First-principles data

According to DFT (PBEsol), tetragonal Rb₅CuO₂Te (space group P4/mmm, No. 123) has a calculated minimum direct energy gap of 0.849 eV.